DFT results

substitutional gallium on an tantalum site in a-Ta$_4$N$_5$, average over sites by PBEsol on r2SCAN geometries (remark: not checked against measurements; a learned potential made the glass; only 1 site gave a value; sites were chosen for an easy hop of the host's atom) => E$_a$(vacancy hop) − E$_a$(Ta self-hop), from barrier difference minus vacancy binding -0.61 eV